With transition-state theory on rev-vdW-DF2 on r2SCAN+rVV10 geometries, we obtain for one H2O molecule in organosilicate glass (SiCOH) with two methyl groups to three Si (modelled as Si27C18O45H54) (remark: not checked against measurements; the glass is a bond-switching model; uncertain by an order of magnitude or more; a real film may be far more permeable; in some cells a lower path may be missing, or the top is approximate, as no saddle converged) a log10 of the permeability in mol/(m s Pa) (dilute gas, 200 °C, median over 5 cells) of -14.8 and a log10 of the permeability in mol/(m s Pa) (dilute gas, 400 °C, median over 5 cells) of -14.6. Calculations on a C5H5 adsorbate layer on CoAl(110) terminated by both Al and Co (0.91 nm² surface supercell) with optB88-vdW//rev-vdW-DF2 (remark: not checked against measurements; at best metastable in rev-vdW-DF2; a forced packing, past saturation) yield a mean formation energy per adsorbate (5.5 per nm², against CH4(g) and H2(g)) of 5.97 eV. Calculations on the surface reaction pentane-2,4-dionate(a) → CH₃C(O)CC(CH₃)O(a) + H(a) over Al/Ni-terminated NiAl(110) (acac: acetylacetonate) with harmonic transition-state theory on RPBE//rev-vdW-DF2 yield a log10 of the forward rate constant in s⁻¹ (200 °C) of 4.4, a log10 of the forward rate constant in s⁻¹ (300 °C) of 5.8, a log10 of the forward rate constant in s⁻¹ (400 °C) of 6.7 and a log10 of the backward rate constant in s⁻¹ (300 °C, per site at unit coverages) of 7.5. Calculations on carbon-doped Hf₀.₅Zr₀.₅O₂, monoclinic P21/c polymorph, 6.25% cation-site doping (fully relaxed, single Hf₁₅Zr₁₅C₂O₆₄ SQS) with DFT-PBEsol (remark: not checked against measurements) yield a mean optical permittivity of 4.94.